Formula & Case & Functional & Remark & Cl binding energy at fixed charge state q = 0 (free-atom reference, positive = bound) [eV] \\
\hline
an O vacancy with added Cl near the interface of SiO2 on Si(001) (model 2) & 0.8 Å into the Si from interface 1 & HSE06 hybrid DFT & one site in one model; the passivant doesn't stay bonded at the defect; its rebonding leaves an atom further out short of a bond; its depth differs with its charge; not checked against measurements & 1.44 \\